First-principles data

RPBE predicts that the (0001) surface of LiFe₆Ge₅ (lithium iron germanide) (space group R3̄m) has a hydrogen adsorption energy calculated with the RPBE functional of -0.71 eV, a DFT-RPBE OH adsorption energy of -0.24 eV and a relative adsorption energy Ead(H) − Ead(OH) at the RPBE level of -0.47 eV.

r²SCAN+DMFT at 600 K, paramagnetic predicts that ErVO3 (space group Pnma) (double counting: following, kelvin: 600) (remark: 4f levels left out; 4f moments left out) has a band gap of the paramagnetic state from DMFT of 1.4 eV, a largest long-lived local moment along one axis in paramagnetic DMFT of 1.90 μ_B and a highest DMFT-calculated instantaneous local moment along the quantization axis of 2.11 μ_B.

DFT (r2SCAN) predicts that Ca₇Bi₃N₂ (calcium bismuth nitride) (space group Cmmm) has an average volume per atom of 25.0 Å³/atom.

r²SCAN0 predicts that Ba₂₃Sr₈LaO₃₂ (barium strontium lanthanum oxide) (space group P4/mmm) has an average volume per atom of 19.9 Å³/atom.

DFT (r2SCAN) predicts that intermetallic Sr₂Pd₅Zn₄ (space group Fmmm) has a calculated VBM–CBM gap of 0.00 eV.

the study of adsorption in HSE06+D4 (starting from r²SCAN's structures) predicts that the (210) surface of ZrNiGe (zirconium nickel germanide) (space group Pnma) has an E_ads of OH (HSE06+D4) of -1.245 eV.

DFT-LDA gives the (310) surface of InAl₂N₃ (indium aluminum nitride) (space group Cmc2₁) an E_surf of 2.13 J m⁻².

DFT (r2SCAN) gives intermetallic CaAg₅In (112) (space group Pnma) an E_surf of 0.88 J m⁻².

r²SCAN+rVV10 predicts that InSnTe₂ (indium tin telluride) (space group R3̄m) has an incompressibility of 48 GPa.

r²SCAN+rVV10 gives ordered AgAlTe₁.₅Se₀.₅ (space group C2) a crystallographic density Dx of 5.30 g/cm^3, an energy relative to the most stable decomposition products of 15 meV atom⁻¹ and a cohesive energy of 3.47 eV per atom.

r²SCAN+rVV10 gives Y₂AsTe (space group R3̄m) a crystallographic density Dx of 5.92 g/cm^3, an energy relative to the most stable decomposition products of 13 meV atom⁻¹, a cohesive energy of 5.34 eV per atom and a total density of states (TDOS) at EF of 0.38 per eV per atom.

r²SCAN+rVV10 gives the (105) surface of AgCdInSe₃ (silver cadmium indium selenide) (space group I4̄2d) an E_surf of 0.50 J m⁻².

DFT (r2SCAN) gives ZnAl2Se2S2 (space group C2) a crystallographic density Dx of 3.59 g/cm^3, an energy relative to the most stable decomposition products of 9 meV atom⁻¹ and a cohesive energy of 3.89 eV per atom.

r²SCAN+rVV10 gives the (110) surface of K₂ZnTe₂ (potassium zinc telluride) (space group Ibam) an E_surf of 0.29 J m⁻².

r²SCAN+rVV10 predicts that TlBrF (010) (space group Pm) has an E_surf of 0.29 J m⁻².

the study of adsorption in the RPA (on RPBE's orbitals and structures) gives Ta₂GaC MAX phase (0001) a RPA energy of atop CO relative to its most stable non-atop site of 0.65 eV.

DFT (r2SCAN) predicts that intermetallic NbCoSn (110) (space group F4̄3m) (no spin) has a work function φ of 4.41 eV.

DFT (r2SCAN) predicts that ordered Zr₀.₉₃₇₅Ti₀.₀₆₂₅O₂ (space group P1) has a ΔEf of -3.71 eV per atom.

DFT (r2SCAN) predicts that intermetallic LaAu₃Sn₂ (space group Immm) has an average volume per atom of 23.5 Å³/atom.

rev-vdW-DF2 gives TbOBr (space group R3̄m) a ΔEf of -2.79 eV per atom.

r²SCAN+rVV10 predicts that Bi2GeTe4 (space group R3m) has an incompressibility of 31 GPa.

DFT (r2SCAN) gives Pd₁₂Au₃Sb (palladium gold antimonide) (space group Im3̄m) an average energy of a set of vacancies of 1.12 eV.

DFT (PBEsol) gives the (31-1) surface of Sr3PbZr4(AsO4)8 (space group C2) an E_surf of 0.65 J m⁻².

DFT (r2SCAN) gives intermetallic CePd₂Sn₃ (201) (space group Pbcm) an E_surf of 0.93 J m⁻².

r²SCAN+rVV10 gives intermetallic Sr₂Ga (space group C2/m) a maximum local magnetic moment of 0.08 μ_B, a μ_0M_s of 0.00 T, an abs(P(EF)) of 0.00 % and an energy of the lowest non-ferromagnetic order relative to the ferromagnetic state of -34 meV per magnetic atom.

DFT (r2SCAN) predicts that a neutral vacancy on the O sublattice (VO) in α-gallium oxide (space group R3̄c) has a change in net magnetic moment per vacancy of 0.00 μ_B.

Boltzmann equation in r²SCAN predicts that AgIn₃As₂Se₂ (space group P4̄m2) (temperature: 300) (remark: without scattering by electrons) has a lattice thermal conductivity (κxx + κyy + κzz)/3 at 300 K (r2SCAN, BTE) of 2.13 W/mK, a smallest principal value of the lattice thermal conductivity tensor at 300 K from the Boltzmann transport equation with r²SCAN of 1.20 W/mK and a ratio of largest to smallest principal lattice thermal conductivity at 300 K from the phonon Boltzmann equation at the r²SCAN level of 2.15.

DFT (r2SCAN) gives Sc(NH₃)Cl₃ (011) (space group P1̄) an E_surf of 0.11 J m⁻².

DFT (r2SCAN) predicts that orthorhombic calcium manganite (001) has an E_surf of 1.36 J m⁻².

DFT (r2SCAN) predicts that ZrCoBC (space group P4/nmm) has a ΔEf of -0.63 eV per atom.

DFT (r2SCAN) gives intermetallic Zr₃Sn₂ (100) (space group P4/mbm) a work function φ of 3.80 eV.

r²SCAN+U predicts that a neutral vacancy on the O sublattice (VO) in Mn₆AuAs₇O₂₄ (space group P2₁/m) (O-rich) has a formation enthalpy of 0.80 eV.